When gaseous Rh(SiClF2)Cl2 is calculated with PBE0-D3(BJ)//ωB97X-D3(BJ), the singlet energy relative to the triplet is 10.2 kJ/mol.